Computed values

With DFT (r2SCAN), we obtain for CuRuNi14 (space group Amm2, no. 38) a theoretical band gap E_g of 0.00 eV.
Calculations on MnTl2Br3Cl (space group Immm, no. 71) with hybrid DFT (HSE06) yield a theoretical band gap E_g of 4.10 eV.
Calculations on CuNaKSi4O10 (space group P-1, no. 2) with hybrid DFT (HSE06) yield a theoretical band gap E_g of 4.51 eV.
Calculations on C14H10N2O2 (space group P-1, no. 2) with hybrid DFT (HSE06) yield a theoretical band gap E_g of 2.46 eV.
With hybrid DFT (HSE06), we obtain for RhNaSe2 (space group P-3m1, no. 164) a theoretical band gap E_g of 1.56 eV.
Calculations on Mn2Rb3I2Cl5 (space group I4/mmm, no. 139) with hybrid DFT (HSE06) yield a theoretical band gap E_g of 4.79 eV.
Calculations on Y3O2N (space group Pnma, no. 62) with hybrid DFT (HSE06) yield a theoretical band gap E_g of 0.00 eV.
With hybrid DFT (HSE06), we obtain for EuSnP2O8 (space group C2/m, no. 12) a theoretical band gap E_g of 1.99 eV.
With hybrid DFT (HSE06), we obtain for PuTh3Sr3N8 (space group R-3m, no. 166) a theoretical band gap E_g of 1.71 eV.
With GW (G0W0 from r²SCAN), we obtain for Zr2N2Se (space group P63/mmc, no. 194) a theoretical band gap E_g of 1.19 eV.
With r²SCAN+rVV10, we obtain for RbBrCl2 (space group R-3m, no. 166) a theoretical band gap E_g of 2.53 eV.
Calculations on NaKRbH3 (space group P21/m, no. 11) with DFT (r2SCAN) yield a theoretical band gap E_g of 3.55 eV.
As measured, LaCuOTe (P4/nmm) has a band gap of 2.31 eV (P4/nmm, 298 K, bulk). Calculations on LaCuOTe (lanthanum copper oxytelluride) (space group P4/nmm, no. 129) with hybrid DFT (HSE06) yield a theoretical band gap E_g of 2.21 eV.
Calculations on KRbTeSe4 (space group Cm, no. 8) with hybrid DFT (HSE06) yield a theoretical band gap E_g of 1.58 eV.
With hybrid DFT (HSE06), we obtain for ZrCu2Bi2O4Se2 (space group I4/mmm, no. 139) a theoretical band gap E_g of 1.15 eV.
With DFT (r2SCAN), we obtain for ZrMn6GaSn5 (space group P-6m2) a theoretical band gap E_g of 0.00 eV.
Calculations on ScPtP (space group P-6m2) with hybrid DFT (HSE06) yield a theoretical band gap E_g of 0.00 eV.
With DFT (r2SCAN), we obtain for LuCs2F5 (space group C2/m, no. 12) a theoretical band gap E_g of 6.61 eV.
With DFT (r2SCAN), we obtain for CsRuP2O8 (space group R-3, no. 148) a theoretical band gap E_g of 0.86 eV.
With hybrid DFT (HSE06), we obtain for U2RaFr2O7 (space group I4/mmm, no. 139) a theoretical band gap E_g of 3.75 eV.
With r²SCAN+rVV10, we obtain for C20H26MnN4O12S2 (space group P-1, no. 2) a theoretical band gap E_g of 0.78 eV.
With hybrid DFT (HSE06), we obtain for ZrCuNaCl6 (space group P-31c, no. 163) a theoretical band gap E_g of 2.70 eV.
Calculations on NaAgGaF6 (space group P42nm) with DFT (r2SCAN) yield a theoretical band gap E_g of 0.66 eV.
Calculations on SeS2 (selenium disulfide) (space group P1, no. 1) with GW (G0W0 from r²SCAN) yield a theoretical band gap E_g of 2.92 eV.